SnGeO₄ (P2/c, #13) by DFT-PBE => minimum distance between any two atoms 1.890 Å
Pb₆S₅Se (C2/m, #12) by DFT-PBEsol => minimum distance between any two atoms 2.912 Å
Mn₂AlSb (P2₁, #4) by DFT-PBE => minimum distance between any two atoms 2.514 Å
Zr₆CN₅ (C2/m, #12) by DFT-PBE => minimum distance between any two atoms 2.286 Å
PtPdCu₂ (C2/m, #12) by DFT-PBE => minimum distance between any two atoms 2.661 Å
SnGe₂N₄ (P2₁/m, #11) by DFT (r2SCAN) => minimum distance between any two atoms 1.832 Å
MoRuGe2 (P21) by DFT-PBEsol => minimum distance between any two atoms 2.426 Å
MgSn₂O₃ (P2₁/m, #11) by DFT-PBE => minimum distance between any two atoms 1.986 Å
Ga₆P₅As (C2, #5) by DFT-PBE => minimum distance between any two atoms 2.382 Å
NaLiAl₂O₄ (C2/m, #12) by DFT-PBEsol => minimum distance between any two atoms 1.907 Å
Ta3CN2 (Cm) by DFT-PBEsol => minimum distance between any two atoms 2.216 Å
scandium tantalate (C2/m, #12) by DFT-PBEsol => minimum distance between any two atoms 1.833 Å
TaAs2 (C2/m) by DFT-PBEsol => minimum distance between any two atoms 2.441 Å
In₂GaAlAs₄ (Cm, #8) by DFT-PBEsol => minimum distance between any two atoms 2.445 Å
Mg2Ge3O8 (C2/m) by DFT (r2SCAN) => minimum distance between any two atoms 1.850 Å
thortveitite-type indium disilicate by DFT (LDA) => minimum distance between any two atoms 1.612 Å